{"compound": "Zn2CuAl", "space_group": "Cmmm", "method": "DFT-r2SCAN", "volume [Å³ per atom]": 14}
{"compound": "Cr2MoIr6Zn3", "space_group": "Cmmm", "method": "DFT-HSE06", "volume [Å³ per atom]": 14}
{"compound": "HgSnSe", "space_group": "P3m1", "method": "DFT-r2SCAN", "volume [Å³ per atom]": 29}
{"compound": "CsRbLi4Br6", "space_group": "C2/m", "method": "PBEsol+D3(BJ)", "volume [Å³ per atom]": 26}